According to r2SCAN+rVV10, one Ne atom in amorphous SiO2 (at one cell's bottleneck, in a ring of 7 Si and 7 O atoms, centred 2.26 Å from the nearest atom of the undisturbed glass, closest contact Ne to O 2.43 Å, at the transition state) (remark: a learned potential made the glass) has a highest harmonic normal-mode frequency of the gas species with the glass network fixed of 240 cm⁻¹ and a harmonic wavenumber ν̃ of the 2nd highest guest mode in a rigid glass matrix of 180 cm⁻¹.